Simulation summary

InAlO<sub>3</sub>, isolated sheet, lattice parameters set to GaAlO<sub>3</sub> values | LAK (remark: doubtful) | E<sub>vac</sub> − E<sub>CBM</sub> 7.4 eV